DFT results

[r2SCAN-D4/SMD//B3LYP-D4] In–O bond cleavage in InF2(H2O)-OIn(OH)2(H2O) (a cluster model of In2O3) by HF in aqueous solution, 3 extra explicit H2O, [etchant] = 1 M, incoming ligand coordinates to the metal first (remark: this method missed its lab check; the metal has fewer neighbors than in many solids, so may react far more easily than its film; the metal may hold too few waters; ωB97M-V's barriers on metals are below measured ones; forms with a further bridge, which can be much lower, were left out): Δ‡G at 25 °C (greatest increase from the reactants or any preceding local minimum) = 45.6 kJ/mol, log10(k_Eyring/s⁻¹) per bond at 25 °C with 1 mol/L etchant = 4.8
[LC-ωPBE-D3(BJ)/SMD//B3LYP-D4] aqueous cleavage of the Sn-O bond of Sn(OH)3-OIn(OH)2(H2O) (a cluster model of an oxide of In, Ga, Zn or Sn, such as IGZO or ITO) by HF with H3O⁺, extra explicit H2O: 3, etchant: 1 M and pre-associated, path: alternative to the lowest found, first step: metal binds the incoming group (remark: this method missed its lab check; the metal has fewer neighbors than in many solids, so may react far more easily than its film; the metal may hold too few waters; ωB97M-V's barriers on metals are below measured ones; forms with a further bridge, which can be much lower, were left out): Δ‡G at 25 °C (greatest increase from the reactants or any preceding local minimum) = 57.5 kJ/mol
[ωB97M-V/C-PCM//B3LYP-D4] the aqueous cleavage of the Y-O bond of Y(OH)2(H2O)-OSi(OH)3 (a cluster model of a silicate of Y) by F⁻, 3 further explicit waters, etchant at 1 mol/L, an alternative to the lowest path found, a path on which the metal first binds the new group (remark: this method missed its lab check; the metal has fewer neighbors than in many solids, so may react far more easily than its film; the metal may hold too few waters; ωB97M-V's barriers on metals are below measured ones; forms with a further bridge, which can be much lower, were left out): Δ‡G at 25 °C (greatest increase from the reactants or any preceding local minimum) = 62.2 kJ/mol
[LC-ωPBE-D3(BJ)/SMD//B3LYP-D4] the aqueous cleavage of the Si-Si bond of SiH(NH2)2-SiH3 (a cluster model of silicon-rich nitride) by HF2⁻, 3 further explicit waters, etchant at 1 mol/L, associative path (remark: this method missed its lab check; probably overstates the barrier, as another protonated group would leave first): Δ‡G at 25 °C (greatest increase from the reactants or any preceding local minimum) = 71.9 kJ/mol, log10(k_Eyring/s⁻¹) per bond at 25 °C with 1 mol/L etchant = 0.2
[PBE0-D3(BJ)/SMD//B3LYP-D4] Si–C bond-breaking reaction between H2O and the organosilicate low-k model compound Si(OH)2F-CH3 in the aqueous phase, direct reaction in pure water with 3 more waters included explicitly, no intermediate adduct (remark: this method missed its lab check): Δ‡G at 25 °C (greatest increase from the reactants or any preceding local minimum) = 178.1 kJ/mol, base-10 logarithm of the per-bond Eyring rate (s⁻¹) in neat water at 25 °C = -18.4
[r2SCAN-D4/SMD//B3LYP-D4] Si(OH)3–CH3 + NH2O⁻(aq) (Si–C cleavage, low-k SiCOH cluster model), 3 additional explicit water molecules, 1 M etchant, associative mechanism (remark: this method missed its lab check; B3LYP-D4 and ωB97M-V disagree, so the saddle may be misplaced): Δ‡G at 25 °C (greatest increase from the reactants or any preceding local minimum) = 138.5 kJ/mol, log10(k_Eyring/s⁻¹) per bond at 25 °C with 1 mol/L etchant = -11.5
[PBE0-D3(BJ)/SMD//B3LYP-D4] the aqueous cleavage of the Si-C bond of Si(OH)3-CH2SiH3 (a cluster model of SiC or SiCO) by water, 1 further explicit water, in pure water, an alternative to the lowest path found, dissociative path (remark: this method missed its lab check; rough, as a constrained structure stands in for a saddle): Δ‡G at 25 °C (greatest increase from the reactants or any preceding local minimum) = 200.0 kJ/mol
[PBE0-D3(BJ)/SMD//B3LYP-D4] HF2⁻-induced splitting of SiH2(OH)-SnH3 (SiGeSn model cluster) at its Si–Sn bond under aqueous conditions, direct reaction in 1 M etchant without forming an adduct, 3 extra explicit solvent waters (remark: this method missed its lab check): Δ‡G at 25 °C (greatest increase from the reactants or any preceding local minimum) = 56.7 kJ/mol, log10(k_Eyring/s⁻¹) per bond at 25 °C with 1 mol/L etchant = 2.9
[r2SCAN-D4/SMD//B3LYP-D4] aqueous-phase Si–O bond scission in the SiO2 model cluster Si(OSiH3)F2-OSiH3 by H2O with the assistance of F⁻, 3 additional explicit water molecules, 1 M etchant, associative mechanism (remark: this method missed its lab check): Δ‡G at 25 °C (greatest increase from the reactants or any preceding local minimum) = 39.0 kJ/mol, log10(k_Eyring/s⁻¹) per bond at 25 °C with 1 mol/L etchant = 6.0
[ωB97M-V/SMD//B3LYP-D4] the aqueous cleavage of the Si-Si bond of SiH3-SiH3 (a cluster model of silicon) by acid hydrolysis with H3O⁺, 3 further explicit waters, etchant at 1 mol/L, direct path with no adduct (remark: this method missed its lab check; probably too high, as the hydronium must stay beside the bond): Δ‡G at 25 °C (greatest increase from the reactants or any preceding local minimum) = 172.5 kJ/mol, log10(k_Eyring/s⁻¹) per bond at 25 °C with 1 mol/L etchant = -17.4, common logarithm of the per-bond second-order rate constant k2 in L mol⁻¹ s⁻¹ (Eyring theory, 25 °C, infinite dilution) = -17.4
[ωB97M-V/C-PCM//B3LYP-D4] Si–N bond-breaking step in wet etching of silicon nitride by aqueous OH⁻ (Si(OH)-NH at one corner of a Si4(NH)6 cage cluster, H at the others), 3 additional explicit water molecules, 1 M etchant, associative mechanism (remark: this method missed its lab check; ωB97M-V's Si-N barriers are far below those from measured etch rates): Δ‡G at 25 °C (greatest increase from the reactants or any preceding local minimum) = 63.7 kJ/mol, log10(k_Eyring/s⁻¹) per bond at 25 °C with 1 mol/L etchant = 1.6
[PBE0-D3(BJ)/SMD//B3LYP-D4] aqueous cleavage of the P-O bond of [PH(O)2-OPH(O)2]²⁻ by water, 3 additional explicit water molecules, pure water, direct pathway without an adduct, not the lowest path found (remark: this method missed its lab check; continuum solvation is poor at so high a charge): Δ‡G at 25 °C (greatest increase from the reactants or any preceding local minimum) = 131.7 kJ/mol
[ωB97M-V/SMD//B3LYP-D4] the aqueous cleavage of the Si-O bond of Si(OH)2F-OSiH3 (a cluster model of SiO2) by water (helped by H2SO4), 3 further explicit waters, etchant at 1 mol/L, its parts already together, an alternative to the lowest path found, associative path (remark: this method missed its lab check): Δ‡G at 25 °C (greatest increase from the reactants or any preceding local minimum) = 65.6 kJ/mol
[r2SCAN-D4/SMD//B3LYP-D4] Si-O bond breaking by H3PO4(aq) plus H3O⁺(aq) in SiO2 modeled as a Si(OSiH3)F2-OSiH3 cluster, 1 M pre-complexed etchant, +3 explicit H2O, associative route (remark: this method missed its lab check): Δ‡G at 25 °C (greatest increase from the reactants or any preceding local minimum) = 60.7 kJ/mol, log10 of the pseudo-first-order Eyring rate constant per bond in s⁻¹ at 25 °C and 1 mol/L preassociated etchant = 2.2
[r2SCAN-D4/SMD//B3LYP-D4] H3O⁺-promoted hydrolysis of the Si–N bond of the Si3N4 model cluster Si(NH2)F2-NHSiH3 in water, 3 additional explicit water molecules, 1 M etchant, associative mechanism (remark: this method missed its lab check; probably overstates the barrier, as another protonated group would leave first; ωB97M-V's Si-N barriers are far below those from measured etch rates): Δ‡G at 25 °C (greatest increase from the reactants or any preceding local minimum) = 39.0 kJ/mol, log10(k_Eyring/s⁻¹) per bond at 25 °C with 1 mol/L etchant = 6.0
[DLPNO-CCSD(T)/CBS//B3LYP-D4 plus ωB97M-V/SMD solvation] F⁻-induced Ge–H bond scission in the SiGe model cluster GeH(SiH3)2–H in water, 3 extra explicit H2O, [etchant] = 1 M, direct, adduct-free alternative to the lowest pathway found (remark: this method missed its lab check; ωB97M-V's barriers for Ge and SiGe are far above those from measured etch rates): Δ‡G at 25 °C (greatest increase from the reactants or any preceding local minimum) = 207.6 kJ/mol
[PBE0-D3(BJ)/SMD//B3LYP-D4] OH⁻-induced Si–Si cleavage of Si(SiH3)(OH)F-SiH3 in water (cluster model for Si), 3 additional explicit water molecules, 1 M etchant, associative mechanism (remark: this method missed its lab check): Δ‡G at 25 °C (greatest increase from the reactants or any preceding local minimum) = 43.2 kJ/mol, log10(k_Eyring/s⁻¹) per bond at 25 °C with 1 mol/L etchant = 5.2
[r2SCAN-D4/SMD//B3LYP-D4] hydrolysis of the Si–O bond in the SiO2 cluster model Si(OH)3-OSiH3 by H2O in aqueous solution, extra explicit H2O: 3, medium: pure water, mechanism: associative (remark: this method missed its lab check): Δ‡G at 25 °C (greatest increase from the reactants or any preceding local minimum) = 72.7 kJ/mol, base-10 logarithm of the per-bond Eyring rate (s⁻¹) in neat water at 25 °C = 0.0
[ωB97M-V/C-PCM//B3LYP-D4] splitting of the Zn(OH)(H2O)2-OGa(OH)2(H2O) cluster at its Zn-O linkage by OH⁻ in aqueous medium (model for IGZO, ITO and other In, Ga, Zn or Sn oxides), hydrolysis reaction, 3 additional explicit waters, etchant concentration 1 mol/L (remark: this method missed its lab check; the metal has fewer neighbors than in many solids, so may react far more easily than its film; the metal may hold too few waters; ωB97M-V's barriers on metals are below measured ones; forms with a further bridge, which can be much lower, were left out): Δ‡G at 25 °C (greatest increase from the reactants or any preceding local minimum) = 24.6 kJ/mol, log10(k_Eyring/s⁻¹) per bond at 25 °C with 1 mol/L etchant = 8.5
[ωB97M-V/C-PCM//B3LYP-D4] the aqueous cleavage of the Si-H bond of Si(GeH3)3-H (a cluster model of SiGe) by OH⁻, 3 further explicit waters, etchant at 1 mol/L, associative path (remark: this method missed its lab check): Δ‡G at 25 °C (greatest increase from the reactants or any preceding local minimum) = 74.6 kJ/mol, log10(k_Eyring/s⁻¹) per bond at 25 °C with 1 mol/L etchant = -0.3
[ωB97M-V/C-PCM//B3LYP-D4] Si–O bond cleavage in the silicon oxynitride cluster model Si(NHSiH3)(OSiH3)(OH)-OSiH3 by HF2⁻ in aqueous solution, 3 additional explicit water molecules, 1 M etchant, associative mechanism (remark: this method missed its lab check): Δ‡G at 25 °C (greatest increase from the reactants or any preceding local minimum) = 49.7 kJ/mol, log10(k_Eyring/s⁻¹) per bond at 25 °C with 1 mol/L etchant = 4.1
[r2SCAN-D4/SMD//B3LYP-D4] oxidation of the Si–H bond in Si(OH)F2-H by peracetic acid in aqueous solution, stepwise oxidation mechanism, 3 additional explicit waters, etchant concentration 1 mol/L (remark: this method missed its lab check): Δ‡G at 25 °C (greatest increase from the reactants or any preceding local minimum) = 47.8 kJ/mol, log10(k_Eyring/s⁻¹) per bond at 25 °C with 1 mol/L etchant = 4.4
[ωB97M-V/SMD//B3LYP-D4] P-O bond-breaking step in PSG wet etching by aqueous HF2⁻ (cluster model PO(OH)2-OPO(OH)2), 3 additional explicit water molecules, 1 M etchant, associative mechanism (remark: this method missed its lab check): Δ‡G at 25 °C (greatest increase from the reactants or any preceding local minimum) = 84.1 kJ/mol, log10(k_Eyring/s⁻¹) per bond at 25 °C with 1 mol/L etchant = -1.9, common logarithm of the per-bond second-order rate constant k2 in L mol⁻¹ s⁻¹ (Eyring theory, 25 °C, infinite dilution) = 6.5
[r2SCAN-D4/SMD//B3LYP-D4] aqueous cleavage of the Si-N bond of SiH-NH at a corner of the cage Si4(NH)6, whose other corners bear H (a cluster model of silicon nitride) by acid hydrolysis with H3O⁺, 3 additional explicit water molecules, 1 M etchant, associative mechanism (remark: this method missed its lab check; rough, as its top isn't a saddle; ωB97M-V's Si-N barriers are far below those from measured etch rates): Δ‡G at 25 °C (greatest increase from the reactants or any preceding local minimum) = 11.1 kJ/mol, log10(k_Eyring/s⁻¹) per bond at 25 °C with 1 mol/L etchant = 10.8